Computed values

When an O atom (bonded to 1 In, 1 Ga and 1 Zn at 1.86 to 2.08 Å) in amorphous InGaZnO4 (cooled at 270 K/ps) (defect-free, quenched sample 5) is calculated with HSE06 on r²SCAN geometries (remark: such values missed their lab check; a learned potential made the glass), the ¹⁷O C_Q is 3.10 MHz.